Calculated properties

DFT (PBEsol) predicts that Nb3 Ru2 Tc2 Zn2 (I4/mmm, #139) has a ΔE_f of -0.27 eV atom⁻¹.
r2SCANh gives In1 Nb1 O3 (R3m, #160) a computed minimum direct energy gap of 1.28 eV, a computed band gap with SOC of 0.66 eV, a theoretical density of 5.72 g/cm^3 and a formation energy with respect to competing phases of 70 meV atom⁻¹.
an independent-particle absorption spectrum (r2SCAN, shifted to HSE06's gap) gives gallium selenide (P-3m1, #164) a computed absorption onset offset E_onset − E_g of 0.31 eV, a birefringence at a wavelength of 589 nm of 0.062 and a RI at 589 nm of 2.95. When GaSe (phase not stated) is measured, the size of the birefringence is 0.373 (single crystal, negative (ne < no)) and the refractive index is 2.75 (single crystal, at 1547 nm).
r2SCAN+rVV10 predicts that Al6 As4 Ga3 Sb5 (C2, #5) has an incompressibility of 65 GPa.
r2SCAN meta-GGA gives Dy6 O12 Ti1 Zn1 (Cm, #8) an incompressibility of 148 GPa.
r2SCAN meta-GGA gives H4 Mg1 Zr1 (P4/mmm, #123) a ρ_ph(300 K) along the most conductive axis of 18.30 μΩ cm.
r2SCAN+rVV10 gives Ge7 Te8 (Fm-3m, #225) a mean atomic volume of 26.6 A^3/atom.
HSE06+D3 predicts that AgAlGe2P4 (I-4) has a ΔE_f of -0.17 eV atom⁻¹.
r2SCAN+rVV10 gives Gd2CoIrB4 (Pmn21) a mean atomic volume of 12.2 A^3/atom.
r2SCAN meta-GGA gives Gd1 Lu3 O6 (Ibca, #73) (remark: the magnetic order is undecided) a largest atomic magnetic moment of 6.84 Bohr magnetons, a volume magnetization μ_0M of 0.57 T and an energy by which FM order is favored over the best competing order of 0.0 meV per magnetic atom.
r2SCAN meta-GGA gives AuScO2 (R-3m) a mean atomic volume of 13.8 A^3/atom.
r2SCAN with independent particles and G0W0's gap predicts that AlWO4 (C2/m) has an Abbe value of 18.1, an electronic contribution to the relative permittivity at the independent-particle level of 5.11, a maximum theoretical power conversion efficiency (PCE) of a solar absorber layer 500 nm thick of 5.2 % and an α(589 nm) of 0.00 per μm.
r2SCAN meta-GGA predicts that an Au4 Ba1 Ca1(0001) slab (P6/mmm, #191) has an electron work function of 1.82 eV.
r2SCAN meta-GGA gives the (110) surface of Ca6AgIn2 (P42/mnm) a surface energy γ of 0.60 J m⁻².
r2SCAN+rVV10 predicts that Bi2 Mo1 Te2 (R-3m, #166) has an incompressibility of 39 GPa.
HSE06 hybrid DFT gives F1 N1 Sn2 Sr6 (Fm-3m, #225) a computed VBM–CBM gap of 0.32 eV.